DFT results

## Sc₂Mg₂Cu₂AgZn (P-4m2, No. 115)
r²SCAN results
average interband ε₂ between 800 and 2500 nm: 33

## IrIn4S (Imma)
r²SCAN results
average interband ε₂ between 800 and 2500 nm: 15

## TbCuAl (P-62m, No. 189)
r²SCAN results
average interband ε₂ between 800 and 2500 nm: 33

## ScRh₂Si (I4/mmm, No. 139)
r²SCAN results
average interband ε₂ between 800 and 2500 nm: 12